Computed values

TASK on r2SCAN geometries run on β-Ga2O3 (C2/m) with Sc on 1.67% of the Ga sites (6.3×10²⁰ cm⁻³), periodic array of neutral dopants, site beside 6 O, at the undoped r2SCAN lattice, no spin-orbit coupling (remark: not checked against measurements) finished: mean energy of the Sc d level in the conduction band (above the valence band edge) = 6.57 eV, bottom of the Sc d level in the conduction band (above the valence band edge) = 6.34 eV, top of the Sc d level in the conduction band (above the valence band edge) = 6.93 eV, filling of the Sc d level in the conduction band = 0.0 %, share on Sc of the Sc d level in the conduction band = 69 %